Computed values

Al6GaScN8 (F-43m) by r2SCAN → calculated E_gap 4.0 eV
ZnHgSSe (P3m1) by PBE → incompressibility 53 GPa
PbNi4CaSi2 (P-6m2), neutral Si antisite on the Pb site, 32-atom supercell by PBEsol → mean outward relaxation of the nearest neighbours around the defect -0.195 Å, largest displacement magnitude among host-lattice atoms 0.238 Å
ZnMg5S6 (Cmmm), neutral S-site vacancy (site 2 of 4), 24-atom supercell by HSE06@PBE → calculated widest band gap in the vicinity of the Fermi level 2.496 eV, calculated ε(lowest unoccupied) − ε(highest occupied) 2.496 eV
anhydrous lithium hydroxide (LiOH), neutral Li-site vacancy in a sheet, 24-atom supercell by PBE → WF 5.0 eV
tantalum disilicide (TaSi2), (0001)-oriented film, ~9 Å thick, outermost Ta replaced by Hf by PBE → average DOS within approximately ±0.2 eV of the Fermi level 0.594 states/eV per atom
CoScSi (Pnma) by PBEsol → formation energy -0.9 eV per atom
SnGeSi2O8 (P1) by RPBE → calculated E_gap 3.4 eV
Ge8S4TeSe3 (Cm) by rev-vdW-DF2 → formation energy -0.3 eV per atom
InAl3N4 (P-43m), In-site Sn, sublattice concentration 1/4 by HSE06 (remark: doubtful) → total magnetization of the cell 0.000 Bohr magnetons, largest on-site spin moment 0.000 Bohr magnetons
ReMoNb2S8 (Pmm2), neutral Nb-site vacancy (site 2 of 2), 24-atom supercell by PBE+D3(BJ) → average DOS within approximately ±0.4 eV of the Fermi level 0.567 states/eV per atom
InGa2Al2AsP4 (Cm) by WC (remark: doubtful: it includes the strain energy of another functional's geometry) → mixing enthalpy with respect to Cm InGa2Al2As5 and Cm InGa2Al2P5 4.448 meV atom⁻¹
SnGeN2 (Ima2), (010) surface, 11.5 Å film by HSE06+D3(BJ) → calculated E_gap 1.2 eV
CoMn (11-20) surface (P-6m2), d_slab = 7.3 Å by PBE (remark: doubtful: it includes the strain energy of another functional's geometry) → γ_surf 2.6 J/m²
Cd2Mg3O5 (010) surface (Immm), d_slab = 8.9 Å by r²SCAN+D3(BJ)-ATM → electron affinity 3.0 eV
WTaO4 (010) surface (Cmmm), d_slab = 14.2 Å by LDA → WF 5.3 eV